[r²SCAN-D4//ωB97X-D3(BJ)] dissociative electron capture by gaseous ReOCl3 to give ReCl3⁻ and atomic oxygen (remark: not checked against measurements; a ground state's spin is unsure): reaction threshold energy from thermochemistry at 0 K = 4.35 eV
[B2GP-PLYP-D3(BJ)//ωB97X-D3(BJ)] gas-phase dissociative ionization e⁻ + Ga(MeCp)Me → GaMe⁺ + MeCp + 2 e⁻ (remark: not checked against measurements): reaction threshold energy from thermochemistry at 0 K = 9.03 eV